Computed values

Calculations on a freestanding ZrO₂ membrane with (001) faces and 6 cation layers, derived from the tetragonal P42/nmc polymorph (indexed on a 3.6 × 3.6 × 5.2 Å cell, at -3% biaxial strain, bare) with LDA on r2SCAN+rVV10 geometries (remark: not checked against measurements) yield a surface energy (mean of both faces, relative to the equally strained crystal) of 1.63 J/m², an energy relative to the bulk monoclinic (P21/c) phase without strain of 510.6 meV per cation, an energy of the equally strained crystal that it was cut from relative to the bulk monoclinic (P21/c) phase without strain of 98.4 meV per cation and a magnitude of the difference between its faces' vacuum levels of 0.00 eV.
Calculations on a free-standing (100) film of 8 cation layers cut from polar orthorhombic (Pca21) Hf0.5Zr0.5O2 (polar axis c, Hf and Zr in alternate planes, with 2 H2O taken up on each face per 26 Å² cell) with one-shot HSE06 on r2SCAN+rVV10 orbitals and geometries (remark: the same calculation in r2SCAN+rVV10 missed its lab check) yield a surface energy (mean of both faces, relative to the crystal and free H2O at 0 K) of 0.01 J/m² and an energy change from the bare film (per H2O taken up, negative if favorable) of -1.154 eV.
With one-shot HSE06 on r2SCAN+rVV10 orbitals and geometries, we obtain for a substrate-free HfO₂ film 2 cation layers thick, cut parallel to the (001) plane of the monoclinic P21/c crystal (with 2 H2O taken up on each face per 26 Å² cell) (remark: the same calculation in r2SCAN+rVV10 missed its lab check) a surface energy (mean of both faces, relative to the crystal and free H2O at 0 K) of 0.04 J/m² and an energy change from the bare film (per H2O taken up, negative if favorable) of -1.499 eV.